{"compound": "Al2In2NSb3", "space_group": "P3m1, no. 156", "method": "r2SCAN", "formation energy [eV atom⁻¹]": 0.0}
{"compound": "Zn5CdSe6", "space_group": "R3m, no. 160", "method": "PBEsol", "formation energy [eV atom⁻¹]": -0.6}
{"compound": "YLaS3", "space_group": "Cmcm, no. 63", "method": "PBEsol", "formation energy [eV atom⁻¹]": -2.2}
{"compound": "ZnPtHf4", "space_group": "Cmmm, no. 65", "method": "PET-OMAD-S (machine-learned potential)", "formation energy [eV atom⁻¹]": -0.5}
{"compound": "NbAgNi4", "space_group": "F-43m", "method": "PBEsol", "formation energy [eV atom⁻¹]": -0.2}
{"compound": "Pt5V", "space_group": "P4/mmm, no. 123", "method": "r2SCAN", "formation energy [eV atom⁻¹]": -0.3}
{"compound": "PbSnSr6NF", "space_group": "F-43m, no. 216", "method": "HSE06", "formation energy [eV atom⁻¹]": -1.2}
{"compound": "Al3PAsSb", "space_group": "Cm, no. 8", "method": "HSE06", "formation energy [eV atom⁻¹]": -0.5}
{"compound": "BiAg5Ba2S6", "space_group": "C2/m, no. 12", "method": "r²SCAN+D3(BJ)-ATM", "remark": "doubtful: it includes the strain energy of another functional's geometry", "formation energy [eV atom⁻¹]": -0.9}
{"compound": "Rh2CaBaGe2", "space_group": "P4mm, no. 99", "method": "MS1", "remark": "doubtful: it includes the strain energy of another functional's geometry", "formation energy [eV atom⁻¹]": -0.8}
{"compound": "ZnRbAs", "space_group": "P-6m2, no. 187", "method": "LDA", "formation energy [eV atom⁻¹]": -0.4}
{"compound": "Hf2RhAu", "space_group": "P4/mmm", "method": "PET-OMAD-S (machine-learned potential)", "remark": "doubtful: it relaxed to a cell whose proportions differ from the given one's by over 8%", "formation energy [eV atom⁻¹]": -0.6}
{"compound": "Hg3AsClI2", "space_group": "Pm", "method": "r²SCAN+SOC", "formation energy [eV atom⁻¹]": -0.4}
{"compound": "Ni2TaSi3", "space_group": "P-4m2, no. 115", "method": "LDA", "remark": "doubtful: it includes the strain energy of another functional's geometry", "formation energy [eV atom⁻¹]": -0.4}
{"compound": "CuIrTi", "space_group": "Cmcm, no. 63", "method": "LDA", "formation energy [eV atom⁻¹]": -0.5}
{"compound": "YAuS2", "space_group": "R-3m", "method": "WC", "formation energy [eV atom⁻¹]": -1.3}
{"compound": "Ag2ScY", "space_group": "Fm-3m, no. 225", "method": "HSE06", "formation energy [eV atom⁻¹]": -0.3}
{"compound": "CoLa2Si", "space_group": "R3m, no. 160", "method": "LDA", "formation energy [eV atom⁻¹]": -0.4}
{"compound": "ordered Mg0.2Zn0.8Te", "space_group": "I-4, no. 82", "method": "PBEsol", "formation energy [eV atom⁻¹]": -0.5}
{"compound": "HfGeO4", "space_group": "C2221, no. 20", "method": "LDA", "remark": "doubtful: it includes the strain energy of another functional's geometry", "formation energy [eV atom⁻¹]": -2.6}
{"compound": "Pt4Nb", "space_group": "I4/m, no. 87", "method": "optB86b-vdW", "remark": "doubtful: it includes the strain energy of another functional's geometry", "formation energy [eV atom⁻¹]": -0.5}
{"compound": "AlGa3InN5", "space_group": "R3m, no. 160", "method": "PBEsol", "formation energy [eV atom⁻¹]": -0.6}
{"compound": "InCu4Re", "space_group": "F-43m, no. 216", "method": "r2SCAN", "formation energy [eV atom⁻¹]": 0.3}
{"compound": "Sn2PbSrO6", "space_group": "R3, no. 146", "method": "MACE-MPA-0 (machine-learned potential)", "formation energy [eV atom⁻¹]": -2.0}